DFT results

| formula | space group | case | functional | remark | bulk modulus B [GPa] |
|---|---|---|---|---|---|
| LaAg3O4 | Pm-3n | - | DFT (PBEsol) | - | 142 |
| Ca3HgO | Pm-3m | in the Ca3ZnO lattice | DFT (r2SCAN) | - | 58 |
| Cr3FeMo2 | R-3m | - | MACE-MPA-0 (machine-learned potential) | - | 171 |
| Re2V | Fd-3m | - | DFT (PBEsol) | - | 278 |
| N2SeTi2 | P-3m1 | - | DFT (r2SCAN) | - | 164 |
| InLa6Se8 | Fm-3m | - | DFT (PBEsol) | - | 63 |
| TaWN2 | Imm2 | - | DFT (PBEsol) | - | 384 |
| CuP2Zr | P4/nmm | - | DFT (PBEsol) | - | 150 |
| Al3Ni2 | P-3m1 | in the Rh2Al3 lattice | PET-OMat-S (machine-learned potential) | - | 73 |
| Ca4NiPd3Zn2 | C2 | - | PET-OMat-S (machine-learned potential) | - | 58 |
| Ba2CaS3 | P-3m1 | - | vdW-DF-cx | - | 50 |
| Al5RuTi4 | P4/mmm | - | PET-MAD-S 1.6 (machine-learned potential) | - | 120 |
| CaCoGe | Pnma | at 6 GPa | DFT (PBEsol) | - | 117 |
| La2LuNi9 | R-3m | - | SevenNet-0 (machine-learned potential) | - | 120 |
| AuFeNi2 | R-3m | - | PET-OMat-S (machine-learned potential) | - | 162 |
| BiInTe | Pnma | - | PET-OMat-S (machine-learned potential) | doubtful: it relaxed to a cell whose proportions differ from the given one's by over 8% | 17 |
| Nb2MoAl7Co | Cm | - | PET-OMat-S (machine-learned potential) | - | 135 |
| TiNb3P4 | Pmm2 | - | DFT (PBEsol) | - | 173 |
| Co4Fe8Ge3Pb | P-43m | - | DFT (PBEsol) | - | 207 |
| EuPd5 | F-43m | - | DFT (r2SCAN) | - | 130 |
| RhPdIn2 | P4/mmm | started as P4/mmm (form 1) | DFT (r2SCAN) | - | 151 |
| BaCuPb2 | Cmcm | - | DFT (r2SCAN) | - | 43 |
| SnMoS2Se2 | Pm | - | rVV10 | - | 35 |
| AlInMgSe4 | I-4 | - | SevenNet-0 (machine-learned potential) | - | 27 |